Simulation summary

Formula, Symmetry, System, Method, Remark, Result
W2SSe3, P-6m2, "P-6m2 ordered phase, 20% dissimilar pairs", GFN1-xTB (tight binding), -, energy relative to the P-3m1 order with 20% unlike pairs 0.718 meV/atom
GaAlBN3, P6_3mc, -, PBE+D3(BJ), -, lattice constant a 2.998 Å; lattice constant c 20.61 Å; density 3.094 g/cm³; mean distance to the nearest neighbour 1.732 Å
Ni4ZnO5, Immm, "-2.25% biaxial strain in the (001) plane, other dimensions held", PBEsol, doubtful, mean distance to the nearest neighbour 2.030 Å; shortest distance from Ni to its first shell of neighbours 2.025 Å; longest distance from Ni to its first shell of neighbours 2.067 Å
Y2NBr3, Ibam, at a pressure of 3 GPa, r2SCAN, -, mean electron effective mass 1.05 m_e
TlBiSeTe, R3m, (0001) in-plane biaxial strain of -2%, PET-MAD-S 1.6 (machine-learned potential), -, "energy relative to the unstrained cell 3.727 meV/atom; mean in-plane stress, positive in tension -0.919 GPa"
Mn2HgSeTe2, P3m1, -, SevenNet-0 (machine-learned potential), not the ground state; without LO-TO splitting, highest zone-center phonon frequency 186 cm-1
zinc silicon nitride, P-6m2, at a pressure of 6 GPa, PBE+D3(BJ), -, volume 11 Å³/atom
InGa2AlAs4, P-4m2, -, PBEsol, -, lattice constant a 4.078 Å; lattice constant c 11.55 Å; density 5.022 g/cm³; mean distance to the nearest neighbour 2.480 Å; shortest distance from As to its first shell of neighbours 2.460 Å; longest distance from As to its first shell of neighbours 2.601 Å
CdHg3Br8, P-42m, (001) in-plane biaxial strain of -1%, PET-OMAD-S+D3(BJ) (machine-learned potential), -, "energy relative to the unstrained cell 0.230 meV/atom; mean in-plane stress, positive in tension -0.123 GPa"
CdHg2Te3, C2, +1.5% strain applied along the [100] axis, PBE, without LO-TO splitting, highest zone-center phonon frequency 172 cm-1
HfRhSn, P-62m, -, PBE, -, density of states within about 0.2 eV of the Fermi level 0.544 states/eV per atom
BeLa3PS4, P-43m, -, PET-OMAD-S (machine-learned potential), -, volume 25 Å³/atom